Formula  Symmetry  System  Functional  Result  observed
Ba2PbZrO6  P4/mbm  -  r²SCAN, of the electrons alone, at long wavelengths  refractive index 2.253; birefringence 0.066  -
hexagonal Ba3OSi  P63/mmc  -  HSE06  energy of formation -1.21 eV/atom  -
rhombohedral sodium metaborate  R-3c  window: 1100 1550  r²SCAN  strongest Raman line between 1100 and 1550 cm⁻¹ 1475 cm⁻¹; scattering efficiency of the strongest Raman line between 1100 and 1550 cm⁻¹ 0.5 10⁻⁹ per cm and steradian; scattering efficiency of all the Raman lines between 1100 and 1550 cm⁻¹, longitudinal ones aside 0.6 10⁻⁹ per cm and steradian; share of the strongest Raman line between 1100 and 1550 cm⁻¹ in the spectrum's area 1 %; highest vibration at Γ, without the longitudinal shift 1582 cm⁻¹  -
tetragonal MgNi2Si2  I4/mmm  -  r²SCAN  density 4.75 g/cm³; energy above competing phases 51 meV/atom; cohesive energy 4.47 eV/atom; states at Fermi level 0.47 per eV per atom  -
monoclinic Ba2CeO6Zr  C2/m  -  r²SCAN  energy of formation -3.50 eV/atom  -
rhombohedral Cd5Cs4Cu3Sb15  R3  -  r²SCAN+rVV10  static permittivity 17.8  -
monoclinic Ba3HfO9Sb2  Cm  spin polarization neglected  r²SCAN  density 7.17 g/cm³; cohesive energy 5.55 eV/atom  -
rhombohedral MgNaP3Zn3  R3m  -  PBEsol  electron mass in the lightest direction 0.34 mₑ; electron mass in the heaviest direction 0.46 mₑ; density-of-states mass of the electrons 0.82 mₑ; electrons' distance to the next band at their edge 0.35 eV; electrons' least distance to the next band, among the states near their edge 0.16 eV; hole mass in the lightest direction 0.40 mₑ  -
tetragonal MgSbTl  P4/nmm  -  derived from perturbation theory for the dielectric response (r²SCAN)  largest principal refractive index 4.65; mean Born charge of Tl 1.95 e  -
trigonal CsInO8W2  P-3  -  HSE06  calculated band gap 6.28 eV  -
herzenbergite (tin monosulfide)  -  -  HSE06  energy of formation -0.44 eV/atom  formation enthalpy = -100 kJ/mol, or -0.5182 eV/atom (298 K)
rhombohedral Ag3BrTe  R3  -  r²SCAN+rVV10  volume 24.7 Å³/atom  -
brucite magnesium hydroxide  -  -  r²SCAN+rVV10  hole mass in the heaviest direction 4.93 mₑ; holes' distance to the next band at their edge 0.00 eV; electrons' least distance to the next band, among the states near their edge 3.84 eV; holes' least distance to the next band, among the states near their edge 0.00 eV; mean hole mass within the layers 3.57 mₑ  -
tetragonal O8Th3Zr  I-42m  -  r²SCAN with independent particles and HSE06's gap  Abbe number 45.9  -
cubic BPd3Sr  Pm-3m  -  PBE  volume 16.9 Å³/atom  -
monoclinic Cl2ILa  P21/m  -  r²SCAN+rVV10  lowest optical vibration at Γ 71 cm⁻¹; highest vibration at Γ, with the longitudinal shift 256 cm⁻¹; mean frequency of the polar vibrations 128 cm⁻¹  -